{"compound": "Ag3AuCd2O8", "space_group": "P-1", "method": "r²SCAN", "remark": "doubtful", "harmonic average of the effective mass of holes over crystal directions [m_0]": 3.909}
{"compound": "Ca3STe2", "space_group": "P63/mmc", "method": "r²SCAN", "harmonic average of the effective mass of holes over crystal directions [m_0]": 0.390}
{"compound": "AsBiS₃", "space_group": "No. 62", "method": "GGA-PBEsol", "remark": "doubtful", "harmonic average of the effective mass of holes over crystal directions [m_0]": 0.424}
{"compound": "Lu₂OS₃", "space_group": "No. 8", "method": "GGA-PBEsol", "harmonic average of the effective mass of holes over crystal directions [m_0]": 0.907, "Hill-averaged shear modulus G_H [GPa]": 33.14, "polycrystalline Young's modulus (Hill) [GPa]": 87.50, "energy relative to the composition-weighted average of LuO₂ and LuS₂ in their C2/m forms [meV atom⁻¹]": 112.1, "Poisson's ratio ν_H in the Hill approximation": 0.320, "longitudinal wave speed c_L in a polycrystal [km s⁻¹]": 4.337}
{"compound": "Cs2CaH4", "space_group": "I4/mmm", "method": "AK13", "harmonic average of the effective mass of holes over crystal directions [m_0]": 2.388}
{"compound": "C₇Sn", "space_group": "No. 215", "method": "GGA-PBEsol", "harmonic average of the effective mass of holes over crystal directions [m_0]": 0.371, "Hill-averaged shear modulus G_H [GPa]": 204.4, "polycrystalline Young's modulus (Hill) [GPa]": 494.3, "ω_max(Γ) of the simulation cell [cm-1]": 1166, "enthalpy of mixing ΔH_mix with respect to pure Fd3̄m tin and Fd3̄m carbon [meV atom⁻¹]": 1306, "Poisson's ratio ν_H in the Hill approximation": 0.209}
{"compound": "AgPbS₄SnY", "space_group": "No. 10", "method": "GGA-PBEsol", "remark": "doubtful", "harmonic average of the effective mass of holes over crystal directions [m_0]": 0.263}
{"compound": "Ba4GeBr4", "space_group": "C2/m", "method": "rev-vdW-DF2", "remark": "doubtful", "harmonic average of the effective mass of holes over crystal directions [m_0]": 0.615}
{"compound": "AlAu₂GaGe₂Se₈", "space_group": "No. 5", "method": "GGA-PBEsol", "harmonic average of the effective mass of holes over crystal directions [m_0]": 0.196, "energy relative to the composition-weighted average of AuGaGeSe₄ and AuAlGeSe₄ in their I4̄ forms [meV atom⁻¹]": 0.033}
{"compound": "ZrSn3S8", "space_group": "P2/m", "method": "rev-vdW-DF2", "harmonic average of the effective mass of holes over crystal directions [m_0]": 0.467}
{"compound": "Cs₃KN₈V₄", "space_group": "No. 115", "method": "WC", "remark": "doubtful", "harmonic average of the effective mass of holes over crystal directions [m_0]": 0.248}
{"compound": "HfPt₂S₆", "space_group": "No. 148", "system": "freestanding sheet, 1L", "method": "rVV10", "harmonic average of the effective mass of holes over crystal directions [m_0]": 2.478}